Calculations on Hg3ZnS4 [P3_121, #152] with phonons at Γ and the response to a field (r2SCAN+rVV10) yield a polar phonon's effective energy of 14 meV.
With phonons at Γ and the response to a field (r2SCAN), we obtain for rutile TiO2 (temperature: 900, bands: hse06, carriers: holes, doping: 19) a polar phonon's effective energy of 92 meV.